Calculated properties

trigonal Al<sub>5</sub>As<sub>3</sub>Bi<sub>3</sub>In [P3m1] was studied in r2SCAN-L, where its mean atomic volume equals 28.3 A^3/atom. rhombohedral InNTi<sub>2</sub> [R3m] was studied in MACE-MPA-0 (machine-learned potential), where its mean atomic volume equals 14.6 A^3/atom. ZnCd4S2Se3 [R3m] was studied in MS-PBEl, where its mean atomic volume equals 26.8 A^3/atom. tetragonal Nb<sub>3</sub>Ti [P4/mmm] was studied in revTPSS, where its mean atomic volume equals 17.4 A^3/atom. orthorhombic AlPt<sub>3</sub>Ta [Cmcm] was studied in DFT-PBEsol, where its mean atomic volume equals 15.5 A^3/atom. cubic Se<sub>8</sub>Sr<sub>6</sub>Zr [Fm-3m] was studied in DFT-PBEsol, where its mean atomic volume equals 30.6 A^3/atom. Within DFT (LDA), InGeS3 [C2/m] is found to have a mean atomic volume of 21.4 A^3/atom. cubic Cu<sub>2</sub>P [Fm-3m] was studied in PET-OMat-S (machine-learned potential), where its mean atomic volume equals 13.7 A^3/atom.